DFT results

Formula; Case; Functional; Remark; Result
clean (100) surface of silicon with p(2×2) ordering of buckled dimers; C atom (bonded to N and 3 C) of intact adsorbed Ta(NtBu)(NEt2)3, coverage 0.42 per nm²; r²SCAN+rVV10; at best metastable, as a reacted form is lower; "bond length d(C-N) 1.45 Å; d_min(C–C) 1.53 Å; maximum C–C bond length 1.54 Å; height z (z = 0 at the top heavy atom of the adsorbate-free surface) 3.5 Å"
h-BN; complex of C substituting for B and Al substituting for B, at the measured lattice, charge -1, C1 symmetry; r²SCAN; the defect's name may not fit its relaxed structure; "defect bond length d_C-N (shortest) 1.313 Å; total spin magnetic moment 0 μB"
bare W(110); "C atom (in C12H30MoN4; bonded to N and 3 C; one of 2 alike) of reacted Mo(NtBu)2(NMe2)2 (split into C10H24MoN3 (on W) and C2H6N (on W)), coverage 0.67 per nm²"; r²SCAN+rVV10; other products may be lower; "bond length d(C-N) 1.48 Å; bonded C–C distance 1.53 Å; height z (z = 0 at the top heavy atom of the adsorbate-free surface) 3.3 Å"
baddeleyite (ZrO2); complex of N substituting for O and C substituting for O, charge +3, at a 3-fold site of O, C1 symmetry; RPBE at r²SCAN's lattice; -; carbon–nitrogen bond distance in the defect center 1.189 Å